Relaxed structures from a DFT study of Mo substituting for Al at the Σ5 (210)[001] symmetric tilt grain boundary in CsCl-type RuAl

They can include metastable forms and reference structures, such as a clean host or a free molecule. Learned potentials proposed many of the starting structures, and made any amorphous part.

A periodic cell (Al101MoRu102), relaxed in r2SCAN with the first 36 atoms held:
204
Lattice="8.9491 0 0 0 13.3405 0 0 0 23.1187" pbc="T T T"
Al 1.492 8.792 0.239
Al 4.475 8.792 0.239
Al 7.458 8.792 0.239
Ru 0 10.866 0.193
Ru 2.983 10.866 0.193
Ru 5.966 10.866 0.193
Al 1.492 2.019 0.323
Al 4.475 2.019 0.323
Al 7.458 2.019 0.323
Ru 0 4.009 0.529
Ru 2.983 4.009 0.529
Ru 5.966 4.009 0.529
Al 1.492 5.805 1.626
Al 4.475 5.805 1.626
Al 7.458 5.805 1.626
Al 1.492 12.457 1.63
Al 4.475 12.457 1.63
Al 7.458 12.457 1.63
Ru 0 7.885 1.984
Ru 2.983 7.885 1.984
Ru 5.966 7.885 1.984
Al 1.492 3.628 21.249
Al 4.475 3.628 21.249
Al 7.458 3.628 21.249
Ru 0 8.159 21.508
Ru 2.983 8.159 21.508
Ru 5.966 8.159 21.508
Ru 0 1.497 21.608
Ru 2.983 1.497 21.608
Ru 5.966 1.497 21.608
Al 1.492 12.789 22.153
Al 4.475 12.789 22.153
Al 7.458 12.789 22.153
Ru 1.492 6.187 22.344
Ru 4.475 6.187 22.344
Ru 7.458 6.187 22.344
Ru 0 1.166 2.05
Ru 2.983 1.166 2.05
Ru 5.966 1.166 2.05
Al 1.492 3.218 2.712
Al 4.475 3.218 2.712
Al 7.458 3.218 2.712
Al 1.492 9.861 2.735
Al 4.475 9.861 2.735
Al 7.458 9.861 2.735
Ru 0.001 5.166 3.463
Ru 2.983 5.166 3.464
Ru 5.966 5.166 3.464
Ru 0.001 11.797 3.461
Ru 2.983 11.797 3.461
Ru 5.966 11.797 3.461
Al 1.492 0.493 4.091
Al 4.475 0.493 4.091
Al 7.458 0.493 4.091
Al 1.492 7.202 4.055
Al 4.475 7.202 4.055
Al 7.458 7.202 4.055
Ru 0 2.489 4.703
Ru 2.983 2.489 4.703
Ru 5.966 2.489 4.703
Ru 0.001 9.17 4.72
Ru 2.983 9.17 4.72
Ru 5.966 9.17 4.72
Al 1.492 4.459 5.447
Al 4.474 4.458 5.447
Al 7.458 4.458 5.446
Al 1.492 11.109 5.519
Al 4.474 11.109 5.518
Al 7.459 11.109 5.518
Ru 2.983 6.506 6.046
Ru 5.966 6.505 6.046
Ru 8.948 6.506 6.046
Ru 0.001 13.133 6.073
Ru 2.983 13.133 6.073
Ru 5.966 13.133 6.072
Al 1.492 1.817 6.696
Al 4.475 1.818 6.696
Al 7.458 1.818 6.696
Al 1.491 8.493 6.698
Al 4.475 8.494 6.696
Al 7.458 8.494 6.696
Ru 0 3.794 7.433
Ru 2.983 3.794 7.433
Ru 5.966 3.795 7.434
Ru 2.983 10.396 7.549
Ru 5.966 10.398 7.547
Ru 0 10.396 7.55
Al 1.492 5.821 7.958
Al 4.474 5.82 7.959
Al 7.458 5.82 7.959
Al 1.492 12.48 8.032
Al 4.475 12.482 8.029
Al 7.458 12.482 8.029
Ru 0 1.165 8.721
Ru 2.984 1.164 8.721
Ru 5.966 1.165 8.719
Ru 2.985 7.785 8.797
Ru 5.966 7.785 8.793
Ru 8.946 7.785 8.797
Al 1.492 3.081 9.455
Al 4.473 3.081 9.454
Al 7.459 3.081 9.454
Al 1.491 9.705 9.686
Al 4.477 9.707 9.681
Al 7.456 9.706 9.682
Ru 0.003 5.179 9.94
Ru 2.981 5.18 9.94
Ru 5.967 5.177 9.94
Ru 2.987 11.836 10.039
Ru 5.967 11.84 10.036
Ru 8.946 11.837 10.04
Al 1.492 0.55 10.584
Al 4.476 0.549 10.587
Al 7.457 0.549 10.587
Ru 4.48 7.142 10.776
Ru 7.451 7.141 10.776
Ru 1.491 7.151 10.775
Ru -0.001 2.473 11.743
Ru 2.983 2.473 11.744
Ru 5.966 2.485 11.735
Al 4.469 4.549 11.794
Al 7.464 4.549 11.794
Al 1.492 4.55 11.799
Al 1.492 11.34 11.866
Al 4.48 11.329 11.873
Al 7.452 11.329 11.873
Ru 5.966 9.341 12.083
Ru 0.008 9.353 12.118
Ru 2.975 9.353 12.117
Al 1.492 0.891 13.179
Al 4.491 0.902 13.18
Al 7.44 0.902 13.18
Al 1.491 7.506 13.165
Al 4.489 7.527 13.17
Al 7.444 7.527 13.17
Ru 5.966 5.443 13.54
Ru 2.986 5.457 13.553
Ru 8.946 5.456 13.553
Ru 0 12.179 13.606
Ru 2.983 12.178 13.606
Ru 5.966 12.181 13.603
Al 1.492 3.475 14.299
Al 4.473 3.478 14.299
Al 7.46 3.478 14.299
Al 4.497 10.121 14.265
Al 7.434 10.121 14.265
Mo 1.491 10.11 14.371
Ru 2.986 1.536 15.012
Ru 5.966 1.544 15.027
Ru 8.946 1.536 15.011
Ru 2.987 8.155 15.02
Ru 5.966 8.159 15.02
Ru 8.945 8.155 15.02
Al 1.492 6.114 15.625
Al 4.495 6.105 15.626
Al 7.437 6.104 15.626
Al 1.491 12.867 15.655
Al 4.484 12.853 15.652
Al 7.448 12.853 15.652
Ru 5.966 4.148 16.292
Ru 0 4.159 16.286
Ru 2.983 4.159 16.286
Ru 5.966 10.849 16.268
Ru 2.989 10.852 16.274
Ru 8.943 10.852 16.274
Al 1.492 8.863 17.036
Al 4.489 8.873 17.014
Al 7.443 8.873 17.015
Al 1.492 2.219 17.082
Al 4.465 2.217 17.087
Al 7.467 2.217 17.087
Ru 2.985 0.186 17.635
Ru 5.966 0.207 17.639
Ru 8.947 0.187 17.635
Ru 2.985 6.835 17.603
Ru 5.966 6.826 17.617
Ru 8.948 6.835 17.603
Al 1.492 4.844 18.262
Al 4.472 4.841 18.265
Al 7.461 4.841 18.265
Al 1.492 11.521 18.284
Al 4.5 11.526 18.293
Al 7.432 11.527 18.293
Ru 2.988 9.544 18.989
Ru 5.966 9.534 19.006
Ru 8.944 9.544 18.989
Ru 0.002 2.937 19.115
Ru 2.982 2.937 19.116
Ru 5.966 2.939 19.113
Al 1.492 7.516 19.528
Al 4.471 7.513 19.526
Al 7.462 7.513 19.526
Al 1.491 0.853 19.594
Al 4.474 0.857 19.597
Al 7.458 0.857 19.597
Ru 0 12.172 20.293
Ru 2.984 12.173 20.293
Ru 5.966 12.175 20.301
Ru 5.966 5.55 20.367
Ru 0.001 5.55 20.364
Ru 2.983 5.551 20.364
Al 1.492 10.251 21.011
Al 4.472 10.254 21.021
Al 7.46 10.254 21.021

A periodic cell (Al101MoRu102), relaxed in r2SCAN with the first 36 atoms held:
204
Lattice="8.9491 0 0 0 13.3405 0 0 0 23.1187" pbc="T T T"
Al 1.492 8.792 0.239
Al 4.475 8.792 0.239
Al 7.458 8.792 0.239
Ru 0 10.866 0.193
Ru 2.983 10.866 0.193
Ru 5.966 10.866 0.193
Al 1.492 2.019 0.323
Al 4.475 2.019 0.323
Al 7.458 2.019 0.323
Ru 0 4.009 0.529
Ru 2.983 4.009 0.529
Ru 5.966 4.009 0.529
Al 1.492 5.805 1.626
Al 4.475 5.805 1.626
Al 7.458 5.805 1.626
Al 1.492 12.457 1.63
Al 4.475 12.457 1.63
Al 7.458 12.457 1.63
Ru 0 7.885 1.984
Ru 2.983 7.885 1.984
Ru 5.966 7.885 1.984
Al 1.492 3.628 21.249
Al 4.475 3.628 21.249
Al 7.458 3.628 21.249
Ru 0 8.159 21.508
Ru 2.983 8.159 21.508
Ru 5.966 8.159 21.508
Ru 0 1.497 21.608
Ru 2.983 1.497 21.608
Ru 5.966 1.497 21.608
Al 1.492 12.789 22.153
Al 4.475 12.789 22.153
Al 7.458 12.789 22.153
Ru 1.492 6.187 22.344
Ru 4.475 6.187 22.344
Ru 7.458 6.187 22.344
Ru 0.001 1.167 2.051
Ru 2.983 1.168 2.052
Ru 5.966 1.167 2.05
Al 1.492 3.22 2.712
Al 4.475 3.22 2.712
Al 7.458 3.22 2.712
Al 1.492 9.86 2.738
Al 4.475 9.86 2.738
Al 7.458 9.86 2.738
Ru 0 5.168 3.464
Ru 2.983 5.168 3.464
Ru 5.966 5.168 3.465
Ru 0.001 11.797 3.462
Ru 2.983 11.797 3.462
Ru 5.966 11.797 3.462
Al 1.492 0.493 4.093
Al 4.475 0.493 4.092
Al 7.458 0.493 4.092
Al 1.492 7.204 4.057
Al 4.475 7.204 4.056
Al 7.458 7.204 4.056
Ru 0.001 2.491 4.703
Ru 2.983 2.491 4.703
Ru 5.967 2.491 4.702
Ru 0.001 9.171 4.725
Ru 2.983 9.171 4.725
Ru 5.967 9.171 4.725
Al 1.492 4.463 5.446
Al 4.475 4.462 5.446
Al 7.458 4.462 5.447
Al 1.492 11.111 5.521
Al 4.475 11.111 5.521
Al 7.458 11.111 5.521
Ru -0.001 6.51 6.05
Ru 5.966 6.51 6.048
Ru 2.984 6.51 6.05
Ru 0 13.134 6.075
Ru 2.984 13.134 6.075
Ru 5.967 13.135 6.074
Al 1.492 1.821 6.693
Al 4.476 1.822 6.692
Al 7.457 1.822 6.692
Al 1.492 8.497 6.707
Al 4.476 8.497 6.707
Al 7.457 8.497 6.707
Ru 0.001 3.799 7.433
Ru 2.982 3.799 7.433
Ru 5.966 3.798 7.432
Ru 0 10.401 7.551
Ru 2.984 10.401 7.551
Ru 5.966 10.401 7.551
Al 1.492 5.829 7.958
Al 4.478 5.826 7.961
Al 7.454 5.826 7.96
Al 1.492 12.483 8.034
Al 4.477 12.481 8.036
Al 7.456 12.481 8.036
Ru 2.986 1.168 8.714
Ru 5.967 1.17 8.715
Ru 8.947 1.168 8.714
Ru 2.985 7.787 8.812
Ru 5.966 7.787 8.816
Ru 8.948 7.788 8.812
Al 1.492 3.079 9.452
Al 4.476 3.084 9.451
Al 7.457 3.084 9.451
Al 1.492 9.714 9.682
Al 4.477 9.715 9.685
Al 7.456 9.715 9.685
Ru 0.003 5.176 9.932
Ru 2.982 5.176 9.932
Ru 5.967 5.178 9.942
Ru 0.003 11.843 10.048
Ru 2.982 11.843 10.047
Ru 5.967 11.844 10.051
Al 1.492 0.554 10.572
Al 4.478 0.55 10.578
Al 7.456 0.55 10.578
Ru 1.49 7.143 10.788
Ru 4.468 7.14 10.792
Ru 7.465 7.14 10.791
Ru 0.001 2.458 11.765
Ru 2.982 2.458 11.765
Ru 5.966 2.478 11.754
Al 1.492 4.544 11.781
Al 4.465 4.551 11.787
Al 7.468 4.552 11.787
Al 1.492 11.325 11.887
Al 4.469 11.326 11.883
Al 7.463 11.326 11.883
Ru 0.003 9.332 12.077
Ru 2.98 9.332 12.077
Ru 5.966 9.345 12.077
Al 1.492 0.836 13.161
Al 4.494 0.854 13.173
Al 7.438 0.854 13.173
Al 1.492 7.548 13.181
Al 4.491 7.557 13.18
Al 7.442 7.557 13.18
Ru 0.002 5.467 13.549
Ru 2.982 5.466 13.549
Ru 5.966 5.461 13.53
Ru 2.987 12.169 13.623
Ru 5.966 12.151 13.613
Ru 8.945 12.169 13.623
Al 4.498 3.459 14.258
Al 7.435 3.46 14.257
Al 1.491 10.118 14.277
Al 4.473 10.118 14.276
Al 7.459 10.119 14.276
Mo 1.492 3.445 14.356
Ru 2.99 1.515 15.011
Ru 5.966 1.524 15.015
Ru 8.942 1.515 15.011
Ru 2.987 8.168 15.02
Ru 5.966 8.176 15.029
Ru 8.946 8.168 15.02
Al 4.491 6.147 15.618
Al 7.441 6.146 15.618
Al 1.492 6.168 15.626
Al 1.492 12.817 15.666
Al 4.497 12.806 15.668
Al 7.435 12.806 15.668
Ru 2.985 4.169 16.263
Ru 5.967 4.164 16.27
Ru 8.948 4.169 16.262
Ru 0 10.835 16.273
Ru 2.983 10.835 16.274
Ru 5.966 10.823 16.281
Al 1.492 8.867 17.015
Al 4.468 8.864 17.019
Al 7.465 8.864 17.019
Al 1.492 2.218 17.098
Al 4.488 2.225 17.082
Al 7.444 2.225 17.082
Ru 0 0.208 17.63
Ru 2.983 0.208 17.63
Ru 5.966 0.2 17.643
Ru 2.987 6.81 17.611
Ru 5.967 6.831 17.617
Ru 8.946 6.81 17.611
Al 1.492 4.84 18.279
Al 4.502 4.844 18.287
Al 7.432 4.844 18.287
Al 1.492 11.52 18.262
Al 4.472 11.518 18.266
Al 7.46 11.518 18.265
Ru 0.003 9.539 19.002
Ru 2.982 9.539 19.002
Ru 5.966 9.542 19.001
Ru 2.988 2.941 19.098
Ru 5.967 2.927 19.114
Ru 8.945 2.941 19.098
Al 1.492 7.512 19.523
Al 4.474 7.518 19.527
Al 7.459 7.518 19.527
Al 1.491 0.857 19.601
Al 4.471 0.853 19.598
Al 7.462 0.853 19.598
Ru 0.001 12.171 20.286
Ru 2.983 12.171 20.287
Ru 5.967 12.17 20.289
Ru 0 5.55 20.367
Ru 2.984 5.55 20.366
Ru 5.966 5.554 20.371
Al 1.492 10.255 21.024
Al 4.474 10.255 21.021
Al 7.459 10.255 21.021

A periodic cell (Al101MoRu102), relaxed in r2SCAN with the first 36 atoms held:
204
Lattice="8.9491 0 0 0 13.3405 0 0 0 23.1187" pbc="T T T"
Al 1.492 8.792 0.239
Al 4.475 8.792 0.239
Al 7.458 8.792 0.239
Ru 0 10.866 0.193
Ru 2.983 10.866 0.193
Ru 5.966 10.866 0.193
Al 1.492 2.019 0.323
Al 4.475 2.019 0.323
Al 7.458 2.019 0.323
Ru 0 4.009 0.529
Ru 2.983 4.009 0.529
Ru 5.966 4.009 0.529
Al 1.492 5.805 1.626
Al 4.475 5.805 1.626
Al 7.458 5.805 1.626
Al 1.492 12.457 1.63
Al 4.475 12.457 1.63
Al 7.458 12.457 1.63
Ru 0 7.885 1.984
Ru 2.983 7.885 1.984
Ru 5.966 7.885 1.984
Al 1.492 3.628 21.249
Al 4.475 3.628 21.249
Al 7.458 3.628 21.249
Ru 0 8.159 21.508
Ru 2.983 8.159 21.508
Ru 5.966 8.159 21.508
Ru 0 1.497 21.608
Ru 2.983 1.497 21.608
Ru 5.966 1.497 21.608
Al 1.492 12.789 22.153
Al 4.475 12.789 22.153
Al 7.458 12.789 22.153
Ru 1.492 6.187 22.344
Ru 4.475 6.187 22.344
Ru 7.458 6.187 22.344
Ru 0.001 1.168 2.045
Ru 2.982 1.168 2.046
Ru 5.966 1.168 2.045
Al 1.492 3.221 2.709
Al 4.474 3.221 2.709
Al 7.459 3.221 2.71
Al 1.492 9.861 2.737
Al 4.473 9.861 2.735
Al 7.46 9.861 2.736
Ru 0.001 5.169 3.462
Ru 2.983 5.169 3.463
Ru 5.966 5.169 3.462
Ru 0.001 11.798 3.457
Ru 2.983 11.798 3.457
Ru 5.966 11.798 3.458
Al 1.492 0.496 4.088
Al 4.47 0.502 4.075
Al 7.462 0.502 4.075
Al 1.492 7.205 4.055
Al 4.474 7.205 4.054
Al 7.458 7.205 4.054
Ru 0.002 2.495 4.698
Ru 2.982 2.495 4.698
Ru 5.967 2.495 4.696
Ru 0 9.171 4.723
Ru 2.984 9.171 4.723
Ru 5.966 9.171 4.72
Al 1.492 4.465 5.444
Al 4.474 4.463 5.443
Al 7.459 4.463 5.443
Al 1.492 11.112 5.512
Al 4.474 11.108 5.512
Al 7.459 11.108 5.512
Ru -0.001 6.511 6.046
Ru 2.984 6.511 6.046
Ru 5.966 6.51 6.043
Ru 5.966 13.145 6.038
Ru 2.993 13.14 6.058
Ru 8.94 13.139 6.058
Al 1.492 1.819 6.692
Al 4.476 1.826 6.685
Al 7.457 1.826 6.685
Al 1.492 8.493 6.706
Al 4.478 8.499 6.704
Al 7.453 8.499 6.704
Ru 0.001 3.797 7.431
Ru 2.981 3.796 7.431
Ru 5.966 3.802 7.428
Ru 5.966 10.409 7.545
Ru 0.002 10.4 7.553
Ru 2.982 10.401 7.552
Al 1.492 5.828 7.957
Al 4.477 5.823 7.954
Al 7.455 5.823 7.954
Al 1.492 12.511 7.966
Al 4.522 12.499 7.993
Al 7.41 12.499 7.993
Ru 2.991 1.16 8.721
Ru 5.966 1.186 8.711
Ru 8.942 1.161 8.722
Ru 2.994 7.784 8.804
Ru 5.966 7.783 8.806
Ru 8.937 7.784 8.803
Al 1.492 3.097 9.445
Al 4.473 3.097 9.45
Al 7.459 3.097 9.45
Al 1.492 9.667 9.665
Al 4.507 9.709 9.694
Al 7.425 9.709 9.694
Ru 0 5.187 9.936
Ru 2.984 5.187 9.936
Ru 5.966 5.188 9.939
Ru 0.012 11.852 9.958
Ru 2.972 11.852 9.959
Ru 5.966 11.862 10.084
Al 1.492 0.631 10.584
Al 4.489 0.575 10.582
Al 7.445 0.575 10.582
Ru 4.467 7.144 10.794
Ru 7.465 7.144 10.793
Ru 1.49 7.151 10.792
Ru 2.99 2.504 11.766
Ru 5.966 2.484 11.76
Ru 8.942 2.505 11.766
Al 1.492 4.568 11.791
Al 4.479 4.561 11.792
Al 7.454 4.562 11.792
Al 4.412 11.379 11.895
Al 7.521 11.379 11.895
Mo 1.491 11.497 11.885
Ru 0.038 9.368 12.103
Ru 2.945 9.368 12.104
Ru 5.966 9.395 12.092
Al 1.492 0.862 13.165
Al 4.471 0.866 13.185
Al 7.46 0.866 13.184
Al 1.492 7.516 13.194
Al 4.493 7.539 13.183
Al 7.44 7.538 13.183
Ru 5.966 5.449 13.548
Ru 2.987 5.454 13.543
Ru 8.945 5.453 13.543
Ru 5.966 12.175 13.607
Ru 0.005 12.143 13.755
Ru 2.978 12.143 13.754
Al 1.492 3.463 14.271
Al 4.469 3.466 14.282
Al 7.463 3.467 14.282
Al 1.492 10.059 14.321
Al 4.512 10.097 14.289
Al 7.421 10.097 14.289
Ru 0.001 1.516 15.009
Ru 2.981 1.516 15.009
Ru 5.966 1.543 15.014
Ru 5.966 8.15 15.038
Ru 2.993 8.156 15.028
Ru 8.939 8.156 15.028
Al 1.492 6.125 15.618
Al 4.473 6.119 15.621
Al 7.459 6.118 15.621
Al 1.492 12.867 15.745
Al 4.516 12.865 15.719
Al 7.416 12.864 15.719
Ru 0.004 4.15 16.273
Ru 2.98 4.15 16.273
Ru 5.966 4.157 16.278
Ru 2.985 10.833 16.283
Ru 5.966 10.843 16.285
Ru 8.947 10.833 16.283
Al 1.492 8.859 17.017
Al 4.478 8.87 17.019
Al 7.454 8.871 17.019
Al 1.491 2.213 17.079
Al 4.476 2.22 17.081
Al 7.457 2.22 17.081
Ru 0 6.823 17.613
Ru 2.984 6.823 17.614
Ru 5.967 6.823 17.617
Ru 2.991 0.203 17.665
Ru 5.966 0.208 17.679
Ru 8.941 0.203 17.664
Al 1.492 4.836 18.256
Al 4.473 4.836 18.257
Al 7.46 4.835 18.257
Al 1.492 11.514 18.273
Al 4.474 11.509 18.276
Al 7.458 11.509 18.276
Ru 0.001 9.534 19.006
Ru 2.982 9.534 19.006
Ru 5.966 9.534 19.007
Ru 0.002 2.94 19.112
Ru 2.983 2.94 19.112
Ru 5.966 2.941 19.114
Al 1.492 7.509 19.528
Al 4.475 7.509 19.529
Al 7.458 7.509 19.529
Al 1.491 0.858 19.606
Al 4.472 0.863 19.616
Al 7.461 0.863 19.615
Ru 0.001 12.169 20.294
Ru 2.983 12.169 20.294
Ru 5.967 12.169 20.293
Ru 0 5.548 20.364
Ru 2.984 5.548 20.364
Ru 5.966 5.548 20.364
Al 1.492 10.255 21.025
Al 4.474 10.255 21.025
Al 7.459 10.255 21.025

A slab (Al101MoRu102, net moment 1.6 μB), relaxed in r2SCAN with the first 36 atoms held:
204
Lattice="8.9491 0 0 0 13.3405 0 0 0 34.93" pbc="T T F"
Al 1.495 3.651 14.6
Al 4.478 3.651 14.6
Al 7.461 3.651 14.6
Ru 0.003 8.196 14.879
Ru 2.986 8.196 14.879
Ru 5.969 8.196 14.879
Ru 0.003 1.522 14.97
Ru 2.986 1.522 14.97
Ru 5.969 1.522 14.97
Al 1.495 12.817 15.51
Al 4.478 12.817 15.51
Al 7.461 12.817 15.51
Ru 1.495 6.225 15.707
Ru 4.478 6.225 15.707
Ru 7.461 6.225 15.707
Ru 0.003 10.901 16.637
Ru 2.986 10.901 16.637
Ru 5.969 10.901 16.637
Al 1.495 8.833 16.731
Al 4.478 8.833 16.731
Al 7.461 8.833 16.731
Al 1.495 2.046 16.805
Al 4.478 2.046 16.805
Al 7.461 2.046 16.805
Ru 0.003 4.036 16.999
Ru 2.986 4.036 16.999
Ru 5.969 4.036 16.999
Al 1.495 5.83 18.106
Al 4.478 5.83 18.106
Al 7.461 5.83 18.106
Al 1.495 12.474 18.094
Al 4.478 12.474 18.094
Al 7.461 12.474 18.094
Ru 0.003 7.904 18.471
Ru 2.986 7.904 18.471
Ru 5.969 7.904 18.471
Al 1.494 0.7 6.54
Al 4.478 0.699 6.54
Al 7.461 0.699 6.54
Al 1.495 7.336 6.501
Al 4.478 7.336 6.501
Al 7.461 7.336 6.501
Ru 0.003 5.449 7.019
Ru 2.986 5.449 7.019
Ru 5.969 5.449 7.019
Ru 0.003 12.149 7.021
Ru 2.986 12.149 7.021
Ru 5.969 12.149 7.021
Al 1.495 3.527 7.738
Al 4.478 3.527 7.738
Al 7.461 3.527 7.738
Al 1.495 10.203 7.706
Al 4.478 10.203 7.706
Al 7.461 10.203 7.706
Ru 0.003 1.567 8.327
Ru 2.986 1.567 8.327
Ru 5.969 1.567 8.327
Ru 0.003 8.224 8.272
Ru 2.986 8.224 8.272
Ru 5.969 8.224 8.272
Al 1.495 6.177 9.001
Al 4.478 6.177 9.001
Al 7.461 6.177 9.001
Al 1.495 12.86 9.025
Al 4.478 12.86 9.025
Al 7.461 12.86 9.025
Ru 0.003 4.186 9.704
Ru 2.986 4.186 9.704
Ru 5.969 4.186 9.704
Ru 0.003 10.868 9.674
Ru 2.986 10.868 9.674
Ru 5.969 10.868 9.674
Al 1.495 8.878 10.322
Al 4.478 8.878 10.322
Al 7.461 8.878 10.322
Al 1.495 2.233 10.421
Al 4.478 2.233 10.421
Al 7.461 2.233 10.421
Ru 0.003 0.225 11
Ru 2.987 0.225 10.999
Ru 5.97 0.225 10.999
Ru 0.004 6.862 10.974
Ru 2.987 6.862 10.974
Ru 5.97 6.862 10.974
Al 1.495 11.549 11.64
Al 4.478 11.549 11.64
Al 7.461 11.549 11.64
Al 1.495 4.877 11.65
Al 4.478 4.878 11.65
Al 7.461 4.877 11.65
Ru 0.004 9.561 12.336
Ru 2.986 9.561 12.336
Ru 5.97 9.561 12.336
Ru 0.004 2.963 12.468
Ru 2.987 2.963 12.468
Ru 5.97 2.963 12.468
Al 1.495 7.555 12.891
Al 4.478 7.555 12.891
Al 7.461 7.555 12.891
Al 1.495 0.892 12.957
Al 4.478 0.892 12.957
Al 7.461 0.892 12.957
Ru 0.003 12.207 13.644
Ru 2.986 12.207 13.644
Ru 5.969 12.207 13.644
Ru 0.004 5.592 13.73
Ru 2.986 5.592 13.73
Ru 5.97 5.592 13.73
Al 1.495 10.282 14.361
Al 4.478 10.282 14.361
Al 7.461 10.282 14.361
Ru 0.004 1.186 18.534
Ru 2.986 1.186 18.534
Ru 5.969 1.185 18.533
Al 1.495 3.236 19.202
Al 4.477 3.239 19.196
Al 7.462 3.239 19.196
Al 1.495 9.862 19.257
Al 4.476 9.86 19.261
Al 7.463 9.86 19.261
Ru 0.003 5.19 19.94
Ru 2.987 5.19 19.94
Ru 5.97 5.192 19.936
Ru 0.004 11.814 19.921
Ru 2.986 11.814 19.921
Ru 5.97 11.812 19.918
Al 1.495 0.502 20.581
Al 4.475 0.501 20.581
Al 7.463 0.501 20.581
Al 1.495 7.207 20.564
Al 4.477 7.21 20.565
Al 7.462 7.209 20.565
Ru -0.001 2.507 21.194
Ru 2.99 2.507 21.194
Ru 5.97 2.501 21.184
Ru 0.009 9.164 21.236
Ru 2.981 9.164 21.236
Ru 5.97 9.165 21.234
Al 1.495 4.486 21.902
Al 4.491 4.494 21.898
Al 7.448 4.493 21.898
Al 1.495 11.147 21.95
Al 4.476 11.138 21.946
Al 7.464 11.138 21.946
Ru 0.008 6.505 22.576
Ru 2.982 6.505 22.576
Ru 5.97 6.518 22.578
Ru 0 13.147 22.58
Ru 2.989 13.147 22.58
Ru 5.969 13.137 22.563
Al 1.495 1.815 23.161
Al 4.488 1.819 23.179
Al 7.451 1.819 23.178
Al 4.463 8.486 23.227
Al 7.477 8.486 23.229
Al 1.495 8.484 23.254
Ru 0.004 3.813 23.88
Ru 2.986 3.812 23.879
Ru 5.97 3.819 23.883
Ru 0.005 10.447 23.948
Ru 2.986 10.447 23.948
Ru 5.97 10.429 23.939
Al 1.495 5.839 24.516
Al 4.474 5.834 24.499
Al 7.465 5.835 24.5
Al 1.495 12.443 24.571
Al 4.501 12.437 24.567
Al 7.439 12.436 24.566
Ru 0.009 1.108 25.189
Ru 2.981 1.108 25.189
Ru 5.971 1.119 25.17
Ru 3.007 7.789 25.409
Ru 5.969 7.801 25.366
Ru 8.934 7.788 25.412
Al 4.481 3.071 25.837
Al 7.46 3.071 25.838
Mo 1.494 3.045 25.872
Al 1.496 9.859 25.935
Al 4.476 9.878 25.929
Al 7.463 9.875 25.929
Ru 5.97 5.1 26.446
Ru 3.001 5.148 26.482
Ru 8.938 5.152 26.485
Ru 0.006 11.922 26.665
Ru 2.986 11.923 26.665
Ru 5.971 11.907 26.666
Al 4.505 0.569 27.201
Al 7.436 0.569 27.203
Al 1.495 0.544 27.281
Ru 1.503 7.095 27.376
Ru 4.588 7.093 27.36
Ru 7.345 7.093 27.363
Ru 5.969 2.579 27.848
Ru 3.003 2.558 27.874
Ru 8.938 2.558 27.875
Ru 3.016 9.11 27.892
Ru 8.926 9.104 27.89
Ru 5.967 9.17 27.911
Al 1.496 4.522 28.416
Al 4.493 4.517 28.384
Al 7.446 4.516 28.386
Al 1.495 11.021 28.421
Al 4.466 11.079 28.437
Al 7.475 11.075 28.435
